{"formula": "CrSbS₄", "sg": "C2/m, no. 12", "case": "evaluated at temperature T = 300 K", "xc": "r2SCAN+rVV10", "cubic anharmonic force as a percentage of the harmonic force at classical thermal displacements": 16, "four-phonon percentage of the total scattering rate of heat-carrying phonons": 5, "100 × κ_C/(κ_P + κ_C)": 0.00}
{"formula": "Ca₃SF₃", "sg": "R3̄, no. 148", "case": "evaluated at temperature T = 300 K", "xc": "r²SCAN", "cubic anharmonic force as a percentage of the harmonic force at classical thermal displacements": 20, "four-phonon percentage of the total scattering rate of heat-carrying phonons": 8, "100 × κ_C/(κ_P + κ_C)": 12}